Calculated properties

amorphous In-Zn oxide (In:Zn = 5:1), In atom (bonded to 6 O at 2.14 to 2.43 Å), defect-free, quenched sample 1 by r2SCAN with semicore states (remark: such values missed their lab check, which had only other elements; a learned potential made the glass) → indium-115 quadrupolar coupling C_Q -220 MHz
a-InGaZnO4 obtained at a quenching rate of 3 K ps⁻¹, O atom (bonded to 1 In, 1 Ga and 1 Zn; to 2 In, 1 Ga and 1 Zn without the defect; 1.60 Å from the defect) at interstitial H (charge -1; as a hydroxyl; nearest metals Ga at 2.3 Å, Zn at 2.5 Å, Zn at 2.6 Å, In at 3.0 Å and Zn at 3.1 Å) by HSE06 on r2SCAN geometries (remark: such values missed their lab check; a learned potential made the glass; it may ionize in a larger cell; metals trap two of the electrons, and in HSE06 such forms are almost never as stable as charge +1; the sign means little, as η is near 1) → C_Q(¹⁷O) -3.90 MHz
adlayer of WCp on W(110), slab area 1.78 × 10⁻¹⁴ cm² per cell by optB88-vdW//rev-vdW-DF2 (remark: not checked against measurements; at best metastable in rev-vdW-DF2) → average formation energy per adsorbate at a coverage of 4.5 nm⁻², relative to bulk W and gas-phase CH4 and H2 5.10 eV
HF* → F* + H* on Si-terminated tetragonal WSi2(112) by harmonic transition-state theory on RPBE//rev-vdW-DF2 → log10 of the rate constant of the forward reaction in s⁻¹ at 200 °C 7.5, log10 of the rate constant of the forward reaction in s⁻¹ at 300 °C 8.2, log10 of the rate constant of the forward reaction in s⁻¹ at 400 °C 8.6, base-10 logarithm of the per-site reverse rate constant in s⁻¹ at 300 °C and unit coverages -8.4, log10 of the reactive uptake coefficient per gas-surface collision at T = 300 °C -5.2